Calculated properties

MoGeSi (I4mm) by LDA -> electronic density of states near the Fermi level (within about 0.2 eV) 0.134 states/eV per atom
Na2CaOF2 (P4/mmm) by GGA-PBE -> V/N 17.0 Å3/atom
ZnWO4 (P2/c) by HSE06@PBE -> calculated band-gap energy 4.65 eV
monoclinic Ta₃WO₈ (P2/m) by PET-OMat-S (machine-learned potential) (remark: doubtful: it relaxed to a cell whose proportions differ from the given one's by over 8%) -> lowest q = 0 optical phonon frequency ν_opt (minus sign if imaginary) 68.10 cm-1
monoclinic ZrTi₃O₈ (P2), +1.6% axial strain in the [001] direction by r²SCAN -> cell length a 4.633 Å, lattice parameter b 5.551 Å, unit cell dimension c 5.057 Å, density 4.633 g/cm³, mean nearest-neighbor separation 1.895 Å, shortest bond length from O to its first coordination sphere 1.865 Å
monoclinic HfZrSe₄ (C2/m), (100)-plane biaxial strain: +1% by rev-vdW-DF2 -> V/N 25.8 Å3/atom
trigonal TiMoN₂ (P3m1), (0001)-plane biaxial strain: -3% by GGA-PBE -> V/N 9.5 Å3/atom
orthorhombic SnGe₃O₈ (Cmmm), +1.2% axial strain in the [010] direction by GGA-PBEsol -> distance from germanium to the furthest atom in its first coordination sphere 1.992 Å, average lateral strain -0.106 %
AlB2-type NbB2 (P6/mmm) by LDA -> V/N 8.9 Å3/atom
InB5N6 (P-62m) by PET-OMAD-S+D3(BJ) (machine-learned potential) -> lowest q = 0 optical phonon frequency ν_opt (minus sign if imaginary) -177.7 cm-1
CoNi3Si8 (Pmmm) by LDA -> V/N 12.6 Å3/atom
rhombohedral CuAlSSe (R3m) by LDA -> lowest q = 0 optical phonon frequency ν_opt (minus sign if imaginary) 53.14 cm-1